Relaxed structures from a DFT study of N2 adsorbed on amorphous HfO2 with 6.7 F per nm²

They can include metastable forms and reference structures, such as a clean host or a free molecule. Learned potentials proposed many of the starting structures, and made any amorphous part.

A slab (F8H6Hf28N2O55), relaxed in r2SCAN+rVV10 with the first 49 atoms held:
99
Lattice="11.0452 0 0 -0.3012 10.8186 0 0 0 30" pbc="T T F"
H 3.936 6.808 5
O 4.146 7.473 5.655
H 0.503 1.544 6.021
H 2.618 3.776 6.006
O 1.034 0.885 6.479
O 1.971 3.436 6.627
H 6.892 8.544 6.691
O 1.544 9.102 6.869
O 9.528 8.735 7.066
Hf 3.057 7.979 7.209
H 4.377 10.627 7.22
O 2.018 6.307 7.3
O 4.565 9.685 7.311
O 6.901 8.257 7.61
Hf -0.088 9.996 7.559
O 10.165 4.413 7.75
Hf 2.333 1.742 7.914
O 4.261 1.958 7.916
Hf 1.026 4.792 7.981
H 6.879 6.044 7.958
O 9.872 0.572 8.287
O 6.962 5.309 8.578
O 7.571 2.533 8.751
Hf 8.725 8.243 8.782
O 1.72 0.124 8.932
Hf 5.617 9.168 9.042
O 1.548 3.061 9.13
Hf 8.717 4.309 9.109
O 3.958 7.954 9.117
Hf 5.618 2.347 9.356
O 9.403 6.454 9.389
O 10.53 9.066 9.431
O 5.564 0.263 9.567
Hf 8.797 1.012 9.78
O 7.66 9.826 9.836
O 0.983 5.385 9.872
O 5.046 4.194 9.951
O 6.887 7.56 9.973
O 9.74 2.813 10.215
Hf 6.206 5.764 10.69
O 1.466 8.172 10.661
Hf 0.733 10.249 10.7
Hf -0.152 6.857 10.828
Hf 0.517 3.438 10.92
O 7.726 4.499 10.956
O 4.279 2.079 11.061
O 6.846 1.814 11.203
Hf 3.387 7.977 11.179
O 5.192 9.052 11.168
O 9.956 0.181 11.257
O 0.979 1.499 11.355
O 4.182 6.145 11.361
O 10.298 5.04 11.612
O 2.766 10.189 11.582
Hf 5.168 0.323 11.651
Hf 4.037 3.959 11.817
O 9.403 8.12 11.824
Hf 7.387 8.71 11.754
O 2.049 4.094 12.19
O 6.865 6.836 12.389
O 6.701 10.459 12.546
Hf 7.391 3.186 12.6
O 5.777 4.404 12.656
O 0.408 9.891 12.733
O 0.405 6.851 12.933
Hf 10.735 1.058 12.991
O 2.976 8.086 13.236
O 8.798 1.775 13.294
O -0.044 3.139 13.261
O 4.431 0.13 13.54
O 3.802 2.73 13.541
Hf 10.307 5.128 13.597
O 8.32 4.724 13.759
Hf 10.12 8.61 13.776
Hf 2.223 10.106 13.753
O 7.864 8.652 13.934
O 1.532 1.174 14.031
O 6.417 1.93 13.995
Hf 1.923 3.296 14.128
Hf 7.787 0.268 14.215
Hf 7.494 6.593 14.244
O 3.318 5.157 14.381
Hf 1.911 6.852 14.406
O 9.508 10.517 14.351
O 9.489 6.811 14.623
O 0.855 5.02 14.846
F 5.483 7.108 14.772
Hf 4.632 1.595 14.919
O 0.953 8.604 14.866
F 3.345 0.007 15.637
F 6.317 0.144 15.684
F 5.225 3.502 15.805
Hf 4.641 5.483 15.781
F 2.877 2.629 15.868
F 6.784 5.539 15.912
F 3.183 7.048 16.05
N 8.567 1.866 16.182
N 8.864 2.728 16.783
F 4.234 5.276 17.619

A slab (F8H6Hf28N2O55), relaxed in r2SCAN+rVV10 with the first 49 atoms held:
99
Lattice="11.0452 0 0 -0.3012 10.8186 0 0 0 30" pbc="T T F"
H 3.936 6.808 5
O 4.146 7.473 5.655
H 0.503 1.544 6.021
H 2.618 3.776 6.006
O 1.034 0.885 6.479
O 1.971 3.436 6.627
H 6.892 8.544 6.691
O 1.544 9.102 6.869
O 9.528 8.735 7.066
Hf 3.057 7.979 7.209
H 4.377 10.627 7.22
O 2.018 6.307 7.3
O 4.565 9.685 7.311
O 6.901 8.257 7.61
Hf -0.088 9.996 7.559
O 10.165 4.413 7.75
Hf 2.333 1.742 7.914
O 4.261 1.958 7.916
Hf 1.026 4.792 7.981
H 6.879 6.044 7.958
O 9.872 0.572 8.287
O 6.962 5.309 8.578
O 7.571 2.533 8.751
Hf 8.725 8.243 8.782
O 1.72 0.124 8.932
Hf 5.617 9.168 9.042
O 1.548 3.061 9.13
Hf 8.717 4.309 9.109
O 3.958 7.954 9.117
Hf 5.618 2.347 9.356
O 9.403 6.454 9.389
O 10.53 9.066 9.431
O 5.564 0.263 9.567
Hf 8.797 1.012 9.78
O 7.66 9.826 9.836
O 0.983 5.385 9.872
O 5.046 4.194 9.951
O 6.887 7.56 9.973
O 9.74 2.813 10.215
Hf 6.206 5.764 10.69
O 1.466 8.172 10.661
Hf 0.733 10.249 10.7
Hf -0.152 6.857 10.828
Hf 0.517 3.438 10.92
O 7.726 4.499 10.956
O 4.279 2.079 11.061
O 6.846 1.814 11.203
Hf 3.387 7.977 11.179
O 5.192 9.052 11.168
O 9.938 0.185 11.272
O 0.971 1.493 11.348
O 4.18 6.144 11.363
O 10.295 5.043 11.606
O 2.767 10.194 11.584
Hf 5.163 0.324 11.652
Hf 7.39 8.704 11.743
Hf 4.031 3.958 11.821
O 9.403 8.119 11.822
O 2.045 4.087 12.202
O 6.864 6.835 12.388
O 6.708 10.459 12.514
Hf 7.389 3.18 12.607
O 5.774 4.394 12.661
O 0.409 9.891 12.73
O 0.401 6.858 12.929
Hf 10.733 1.06 12.993
O -0.046 3.143 13.245
O 2.976 8.085 13.231
O 8.8 1.779 13.347
O 3.785 2.721 13.543
O 4.449 0.108 13.552
Hf 10.302 5.133 13.59
O 8.314 4.734 13.755
Hf 10.125 8.613 13.774
Hf 2.228 10.105 13.752
O 7.857 8.667 13.926
O 1.54 1.165 14.019
O 6.405 1.902 13.969
Hf 7.787 0.228 14.186
Hf 1.905 3.291 14.154
Hf 7.492 6.598 14.244
O 3.312 5.15 14.385
Hf 1.912 6.852 14.403
O 9.515 10.516 14.362
O 9.484 6.82 14.619
O 0.85 5.042 14.836
F 5.473 7.106 14.752
Hf 4.637 1.604 14.911
O 0.956 8.607 14.864
F 3.352 0.014 15.639
F 6.439 0.173 15.73
F 5.25 3.515 15.77
Hf 4.642 5.484 15.775
F 2.916 2.628 15.878
F 6.786 5.571 15.924
F 3.185 7.053 16.044
N 0.097 2.484 16.212
N 10.42 2.016 16.885
F 4.215 5.257 17.606
